Calculated properties

Within TM, Cd2HgSeTe2 (P3m1) is found to have a calculated energy gap between occupied and unoccupied states of 0.020 eV.